formula, case, method, ZPE [kJ mol⁻¹], coordination number of the Ag center
aqueous [Ag(SO4)2]³⁻, "linear, singlet, ligand bound by 2 sulfuryl O; ligand, in any protonation state: sulfate", B3LYP-D4/C-PCM with no outer waters, 85.6, 2